Computed values

We ran r2SCAN on HSE06 geometries on a defect pair of oxygen-site carbon and hafnium-site magnesium in monoclinic hafnia (#14) (charge +1, spin 1/2, on the O site with 3 Hf at a mean 2.08 Å, about C1 symmetry, nucleus: O with 3 Hf at 2.08 to 2.23 Å and 1 Mg at 2.10 Å, 3.12 Å from the atom with the most spin) (remark: in a test radical the isotropic part was over 25% off the all-electron value) and found that its ¹⁷O isotropic hyperfine coupling constant is -15.0 MHz and its anisotropic ¹⁷O hyperfine coupling constant b (A∥ = a + 2b) is -3.50 MHz.

When substitutional nitrogen (N_O) with additional hydrogen near the a-SiO$_{2}$/a-InGaZnO$_{4}$ heterointerface (a-SiO$_{2}$ side of interface 1, d = 1.3 Å) is calculated with DFT-HSE06 (remark: one site in one model; the passivant doesn't stay bonded at the defect; this method missed its lab check), the isotropic hyperfine coupling constant A$_{iso}$ of the 14N nucleus with the most spin density, charge state +1 is 31.2 MHz.

We ran optB88-vdW//rev-vdW-DF2 on CH$_{2}$ adsorbed on the Al-terminated Al$_{3}$Ti(110) surface pre-covered by 12.1 C nm⁻² (supercell area of 1.4 nm²) (remark: the same calculation in rev-vdW-DF2 missed its lab check on clean surfaces; the surface itself rearranges; the layer rearranges into a lower form than its reference; an adsorbed state may be short-lived; the search may have missed a lower arrangement of the layer; may include a further rebuilding of the surface) and found that its formation energy relative to CH$_{4}$(g) and H$_{2}$(g) is -0.63 eV and its ΔΔE_ads vs. clean surface (positive = weaker binding) is -1.40 eV.

We ran LAK on r2SCAN geometries on a Ga atom (bonded to 4 O; to 5 O without the defect; 2.52 Å from the defect) at an O vacancy holding one H (charge +1; as H on metal; the missing O was bonded to 4 Ga; nearest metals Ga at 1.9 Å, Ga at 2.2 Å, Ga at 2.3 Å, Ga at 2.5 Å and Ga at 3.3 Å) in amorphous indium-gallium oxide (1:5 In:Ga) (remark: such values missed their lab check; a learned potential made the glass) and found that its ⁷¹Ga quadrupolar coupling constant C_Q is -19.5 MHz.

When o-Hf$_{0.5}$Zr$_{0.5}$O$_{2}$ (Pca2₁, polar) with 3.12% of O sites vacant and uncompensated (+2% biaxial strain relative to the polar phase's (111) plane, lowest-energy orientation for this phase, one Hf$_{16}$Zr$_{16}$O$_{62}$ SQS cell) is calculated with DFT-PBEsol (remark: not checked against measurements), the relative energy with respect to the ferroelectric Pca2_1 film is 0.0 meV per formula unit.

When a Ga atom (bonded to 4 O; 3.34 Å from the defect) at interstitial H (charge -1; as a hydroxyl; nearest metals Ga at 2.5 Å, Ga at 2.7 Å, Ga at 3.1 Å, Ga at 3.3 Å and Ga at 3.3 Å) in amorphous gallium-zinc oxide (2:1 Ga:Zn) is calculated with DFT-r2SCAN (remark: not checked against measurements; a learned potential made the glass; metals trap two of the electrons; includes a lasting rearrangement of the glass; without the cell's charged background, about 0.2 eV higher per unit of positive charge; with the core hole its sign may differ), the Ga 1s binding energy shift in the initial-state approximation, relative to the Ga mean in the pristine film is -0.24 eV and the initial-state contribution to the Ga 1s binding energy shift, referenced to the same atom with no defect present is -0.13 eV.

We ran r2SCAN+rVV10 with HSE06 band edges on Nb on Sb's site in stibnite Sb2S3 (Pnma) (on the 4c site with 5 S neighbours at a mean 2.70 Å) (remark: a charge may not be stable; a further charge may be stable; the carriers may be the host's own) and found that its lowest stable charge state is -4 e.

When a near-interface Ge dangling bond with two Si and one Ge back-bonds at SiO$_{2}$ on strain-relaxed Si$_{0.5}$Ge$_{0.5}$(001) (0.5 Å into the Si0.5Ge0.5 from interface 2, total charge 0, reaction: Ge-H + NH3 → Ge-NH2 + H2) is calculated with HISS (remark: one path at one site in one model; the bonds that change differ from those named; an end point may not be fully relaxed; not checked against measurements), the initial-state energy E$_{IS}$ referenced to the isolated neutral passivated dangling bond and NH$_{3}$(g) is 0.15 eV, the ΔE$_{TS}$ relative to a lone neutral passivated DB and NH$_{3}$ gas is 1.79 eV and the energy of the final state with respect to the neutral passivated site alone and a free NH$_{3}$ molecule is 1.43 eV.